rev-vdW-DF2 with HSE06 band edges predicts that Ir substituting for Ga in GaInO4Zn (R3m, rhombohedral) (chemical potentials referenced to the elemental phases) (remark: not checked against measurements) has a formation energy ΔE_f with the Fermi level at the center of the bandgap of 5.45 eV and a preferred defect charge q with the electron chemical potential at mid-gap of 1 e.
transition-state theory on HSE06-D3(BJ)//r2SCAN+rVV10 gives the reaction O-H* + AsH3 → O-AsH2* + H2 on a-SiO2 with an OH site density of 4.1 sites/nm² (1.45 nm² supercell, gas pressure 10 Pa) (remark: r2SCAN+rVV10 missed its lab check on sticking probabilities; one patch of a glass that a learned potential made; the slab has a lower form; with estimated vibrations) a log10 of the net turnover frequency in s⁻¹ at 150 °C, neglecting competing reactions of -26.4, a log10 of the net turnover frequency in s⁻¹ at 250 °C, neglecting competing reactions of -21.1, a log10 of the net turnover frequency in s⁻¹ at 350 °C, neglecting competing reactions of -17.4 and a log10 of the net turnover frequency in s⁻¹ at 450 °C, neglecting competing reactions of -14.8.
DFT (PBEsol) predicts that interstitial Ag diffusion in ferroelectric orthorhombic HfO2 (path: the lowest for long-range travel along one line, charge +1) (remark: not checked against measurements) has an E_mig of 1.17 eV.
a mean-field microkinetic model on r2SCAN+rVV10//rev-vdW-DF2 (worse than guessing on published processes) predicts that thermal ALD of Al3Ta on Al-terminated Al3Ta(110) using Ta(N(CH3)2)5 followed by AlH(CH3)2 (doses: 10 Pa for 2 s then 100 Pa for 10 s, with 5 s purges) (remark: this model missed its lab check; the model has no sink for the precursor's carbon, so any that stays limits growth; no growth of Al3Ta, with solid AlN favoured; that may be false, as this functional puts deposition too far uphill) has a net Al growth per cycle at 100 °C of 0.00 atoms/nm² and a net Ta growth per cycle at 100 °C of 0.00 atoms/nm².